First-principles data

WC predicts that YS2 (space group C2/m) has a hole effective mass (harmonic mean over directions) of 1.106 m0. r2SCAN+rVV10+SOC gives C10Br8N2 (space group P21/c) a hole effective mass (harmonic mean over directions) of 3.117 m0.